With LDA, we obtain for a (11-20)-oriented surface of TaMoCN (space group #187) (film 10.8 angstroms in thickness) a workfunction of 3.75 eV.
Calculations on a (10-10)-oriented surface of hcp Pb (film 9.0 angstroms in thickness) with r2SCAN yield a workfunction of 3.81 eV. Experiment gives Pb (Fm-3m) a work function of 4.14 eV (photoelectric).